Calculated properties

| crystal | space group | case | theory | remark | result |
|---|---|---|---|---|---|
| extra Ca atom in borosilicate glass with four B to 15 Si | - | q = 0, ensemble mean over amorphous models, lowest-energy site in each | DD-PBE0 on r²SCAN geometries | not checked against measurements; the glass is a bond-switching model | solution energy referenced to the isolated Ca atom -2.23 eV |
| Ti5Si3 (titanium silicide) | #193 | vanadium-on-Ti substitution, most favorable crystallographically distinct site, rich conditions limited only by the pure elements or spontaneous vacancies, no other intermetallics or compounds included | optB86b-vdW on r²SCAN geometries | not checked against measurements | dissolution energy of V from bulk V (Ti-rich) 0.11 eV; dissolution energy of V from bulk V (Si-rich) -1.13 eV |
| intermetallic Ru2Al3 | #139 | Au_Al, energetically preferred site among the inequivalent ones | DFT-r2SCAN | not checked against measurements | defect formation energy of dissolved Au, chemical potentials fixed by bulk Au and bulk Al 2.37 eV |
| NbN (niobium nitride) | #187 | Be_Nb, element-rich limits at μi = μi(pure element) or where a vacancy formation energy reaches zero, other compounds neglected | RPBE on r²SCAN geometries | not checked against measurements | dissolution energy of Be from bulk Be (Nb-rich) 3.14 eV; dissolution energy of Be from bulk Be (N-rich) 1.23 eV |